First-principles data

| Crystal | Symmetry | System | Functional | Remark | Result |
|---|---|---|---|---|---|
| H interstitial in a TiN(001)/monoclinic ZrO2(010)/TiN(001) stack | - | electrode side of interface 2, 3.6 Å from the interface, 9.2×10¹³ /cm² | LAK | one site in one model | Bader charge of the H atom 0.20 e |
| 3R-MoS2 | - | hydrogen incorporated on the sulfur sublattice, at the 3a Wyckoff position with 3 Mo nearest neighbours, average distance 2.40 Å | r2SCAN+rVV10 | - | Bader charge of the H atom (defect charge +1) -0.42 e; Bader charge of the H atom (defect charge 0) -0.41 e; Bader charge of the H atom (defect charge -1) -0.40 e |
| bixbyite In2O3 | Ia-3 | hydrogen incorporated on the oxygen sublattice | r²SCAN | - | Bader charge of the H atom (defect charge +1) -0.53 e |
| interstitial hydrogen in an amorphous HfO2 stack between TiN(001) electrodes, enriched by 5.2 O per nm² | - | electrode side of interface 1, 3.2 Å from the interface, 8.6×10¹³ /cm² | HSE06 | one site in one model | Bader charge of the H atom -0.39 e |
| interstitial hydrogen in an amorphous SiO2 stack between TiN(001) electrodes, enriched by 1.7 O per nm² | - | electrode side of interface 1, 3.2 Å from the interface, 8.6×10¹³ /cm² | HSE06 | one site in one model | Bader charge of the H atom -0.40 e |
| interstitial H in a stack of amorphous Al2O3 between Mo(110) electrodes with 6.2 more O per nm² | - | 3.3 Å inside the electrode from interface 1, 8.9×10¹³ per cm² | HSE06 | one site in one model | Bader charge of the H atom -0.54 e |
| alpha-Ga2O3 | - | hydrogen incorporated on the oxygen sublattice | r²SCAN | - | Bader charge of the H atom (defect charge +1) -0.53 e |
| Al7BN8 | Cm | hydrogen interstitial, chemically ordered alloy | r²SCAN | - | Bader charge of the H atom (defect charge +1) 0.31 e; Bader charge of the H atom (defect charge -1) -0.85 e |